First-principles data

With DFT (PBEsol), we obtain for TaNb3Pd2Si4 (Cm) a cell volume per atom of 15.0 Å^3/atom. Calculations on NbNiSi3 (Cmmm) with r2SCAN meta-GGA yield a longest center-to-vertex distance in the Nb coordination polyhedron of 3.358 angstrom. Calculations on Ga4AlBAs6 (P3m1) (-2% isotropic strain within the (11-20) plane) with HSE06 hybrid DFT yield a theoretical minimum direct band gap of 0.647 eV, a total energy per atom referenced to zero strain of 9.904 meV atom⁻¹ and a mean in-plane normal stress in the tension-positive convention of -3.797 GPa. Calculations on C4Br6 (C2/m) with rVV10 yield a theoretical Eg of 2.66 eV. Calculations on A15 tantalum with HSEsol yield a theoretical Eg of 0.00 eV. Measurements on Ta (Im-3m) find a band gap of 0 eV (a metal, no gap). Calculations on Pd4HgO8 (R-3m) (in the unit cell of Pd4ZnO8) with MGGAC yield a DOS near EF (about ±0.4 eV) of 0.663 states/eV per atom. Calculations on a 2D form of YTeCl (in the unit cell of BiTeCl) with DFT-LDA (remark: doubtful) yield an electron affinity of 4.53 eV. With SevenNet-0 (machine-learned potential), we obtain for Ca2ScBiO6 (Fm-3m) (remark: without LO-TO splitting) a highest Γ-point phonon frequency of 803 cm-1. With AM05, we obtain for rock-salt SrO (Fm-3m) a ΔEf of -2.70 eV per atom. When it is measured, the formation enthalpy is -590.4 kJ/mol (298 K). Calculations on ZrAgGe (I4/mmm) with HSE06 hybrid DFT yield a theoretical Eg of 0.00 eV. With r2SCAN meta-GGA, we obtain for CeFeGe2 (Cmcm) (in the unit cell of CeFeSi2) a theoretical Eg of 0.00 eV. Calculations on Al2SSe2 (I41md) (at 2 GPa) with HSE06 hybrid DFT yield a theoretical minimum direct band gap of 3.435 eV and a median energy of optical transitions of 7.469 eV.